First-principles data

With r2SCAN+rVV10+SOC, we obtain for CaTlInBr$_4$ in #8 a volume per atom of 33.0 Å3/atom.

Calculations on TiRu2Ni in P4/mmm with DFT (PBEsol) yield a volume per atom of 12.9 Å3/atom.

Calculations on Ru$_2$Ga$_3$ in #139 with DFT (r2SCAN) yield a volume per atom of 13.8 Å3/atom.

With DFT (PBEsol), we obtain for Lu$_3$CuAg$_2$O$_6$ in #12 a volume per atom of 15.0 Å3/atom.

Calculations on L12 trinickel aluminide with hybrid DFT (HSE06) yield a volume per atom of 11.1 Å3/atom.

Calculations on BaCaBiPO$_6$ in #146 with MACE-MPA-0+D3(BJ) (machine-learned potential) yield a volume per atom of 13.1 Å3/atom.

With PET-MAD-S 1.6 (machine-learned potential), we obtain for Pd$_7$Hg in #225 a volume per atom of 15.5 Å3/atom.

Calculations on PdAg2 in P-3m1 with DFT (r2SCAN) yield a volume per atom of 16.3 Å3/atom.